First-principles data

We ran rev-vdW-DF2 on NiCl2 adsorbed on Ni-terminated δ-Ni2Si(100) (axes b < a < c) precovered with 22.9 Ni per nm² (1.05 nm² cell) (remark: a bond is so stretched that an adsorbate may be little more than its pieces; an adsorbed state may be short-lived; it may split as it lands) and found that its shortest Ni_ads–Ni_surf distance is 2.38 Å, its d$_{min}$(Cl–Ni), adsorbate Cl to surface Ni is 2.21 Å and its Ni–Cl bond length in the adsorbate is 2.58 Å.